[HSE06] o-HfO2 in #29, substitutional Ti impurity at the Hf site (Ti_Hf), charge +1, spin 1/2, about C1 symmetry, nucleus: Ti with 7 O at 1.89 to 2.26 Å, part of the defect, 2.14 Å from the atom with the most spin (remark: transition-metal guests' couplings missed their lab check; a lower, rearranged state exists; much of the isotropic part may be the PAW potential's error; the electron may be partly the host's own; the orbital term is left out, and may be large): isotropic hyperfine parameter a for ⁴⁷Ti = 3.49 MHz
[r2SCAN on HSE06 geometries] anatase (TiO2), substitutional Cr impurity at the Ti site (Cr_Ti), charge 0, spin 1, about C2v symmetry, nucleus: Ti with 6 O at 1.86 to 2.04 Å, 3.02 Å from the atom with the most spin, mean of 2 alike (remark: hardly checked against measurements for such a metal; in a test radical the isotropic part was over 25% off the all-electron value): isotropic hyperfine parameter a for ⁴⁷Ti = -3.75 MHz, axial component of the ⁴⁷Ti hyperfine tensor, (A∥ − a_iso)/2 = -0.31 MHz
[r2SCAN on HSE06 geometries] tetragonal SrTiO3, substitutional Tc impurity at the Ti site (Tc_Ti), charge +2, spin 1/2, about C1 symmetry, nucleus: Ti with 6 O at 1.89 to 2.01 Å, 3.94 Å from the atom with the most spin (remark: hardly checked against measurements for such a metal; some of the distortion may be the host's own; in a test radical the isotropic part was over 25% off the all-electron value): isotropic hyperfine parameter a for ⁴⁷Ti = 0.94 MHz, axial component of the ⁴⁷Ti hyperfine tensor, (A∥ − a_iso)/2 = 0.15 MHz
[r2SCAN on HSE06 geometries] 2H-AlN, Ti-H pair (Ti_Al–H_i), charge +1, spin 1/2, about Cs symmetry, nucleus: Ti with 4 N at 1.94 to 2.14 Å, part of the defect and with the most spin (remark: transition-metal guests' couplings missed their lab check; this charge is never the stable one; much of the isotropic part may be the PAW potential's error; the orbital term is left out, and may be large; in a test radical the isotropic part was over 25% off the all-electron value): isotropic hyperfine parameter a for ⁴⁷Ti = 27.3 MHz